Within B3LYP-D4/C-PCM, the second intermediate in the aqueous cleavage of the Si-O bond of Si(OH)3-OSn(OH)3 (a cluster model of a silicate of Sn) by H3PO4 (3 further explicit waters, etchant at 1 mol/L, associative path; at this point: adduct) is found to have a d(Si–O) for the bond to the leaving group of 1.651 Å.
Within B3LYP-D4/C-PCM, the second transition state in the aqueous cleavage of the Si-O bond of Si(CH3)2(OH)-OSi(OH)3 (a cluster model of a low-k organosilicate) by OH⁻ (3 further explicit waters, etchant at 1 mol/L, associative path; at this point: Si-O breaks) is found to have a d(Si–O) for the bond to the leaving group of 2.374 Å and an imag. freq. (abs. value) of 130 cm⁻¹.
Within B3LYP-D4/C-PCM, the first intermediate in the aqueous cleavage of the Si-O bond of SiF3-OSi(OH)3 (a cluster model of SiO2) by two HF (3 further explicit waters, etchant at 1 mol/L, its parts already together, associative path; at this point: adduct) is found to have a d(Si–O) for the bond to the leaving group of 1.649 Å.
the first transition state in the aqueous cleavage of the Si-O bond of Si(CH=CH2)(OH)2-OSiH3 (a cluster model of a low-k film or a silane's monolayer) by HF2⁻ (3 further explicit waters, etchant at 1 mol/L, associative path; at this point: Si-F forms) was studied in B3LYP-D4/C-PCM, where its d(Si–O) for the bond to the leaving group equals 1.675 Å, its imag. freq. (abs. value) equals 144 cm⁻¹, its forming Si–F bond distance equals 2.240 Å and its bond angle between the attacking and departing groups equals 175 deg.
Within B3LYP-D4/C-PCM, the transition state in the aqueous cleavage of the Si-O bond of Si(OH)2F-OSiH3 (a cluster model of SiO2) by HCl (3 further explicit waters, etchant at 1 mol/L, its parts already together, direct path with no adduct; at this point: Si-Cl forms, Si-O breaks and 2 H transfers) is found to have a d(Si–O) for the bond to the leaving group of 2.321 Å, an imag. freq. (abs. value) of 154 cm⁻¹, a forming Si–Cl bond distance of 2.112 Å and a bond angle between the attacking and departing groups of 178 deg.
the intermediate in the aqueous cleavage of the Si-O bond of SiH2(OH)-OSiH3 (a cluster model of hydrogen silsesquioxane) by OH⁻ (3 further explicit waters, etchant at 1 mol/L, associative path; at this point: adduct) was studied in B3LYP-D4/C-PCM, where its d(Si–O) for the bond to the leaving group equals 1.841 Å.
Within B3LYP-D4/C-PCM, the second transition state in the aqueous cleavage of the Si-O bond of Si(OH)F2-OSiH3 (a cluster model of SiO2) by H2F3⁻ (3 further explicit waters, etchant at 1 mol/L, associative path; at this point: H transfer) is found to have a d(Si–O) for the bond to the leaving group of 1.664 Å and an imag. freq. (abs. value) of 541 cm⁻¹.
the transition state of the gas-phase ligand exchange Ir(acac)(CO)2 + SiH(CH3)3 → IrH(CO)2 + Si(CH3)3(OC(CH3)(CHC(CH3)(O))) (singlet path, step 1 of 2; acac: acetylacetonate) was studied in ωB97X-D3(BJ), where its Si–O separation for the bond created by the reaction equals 3.16 Å and its Mayer bond order of the new Si–O bond made by the reaction equals 0.00.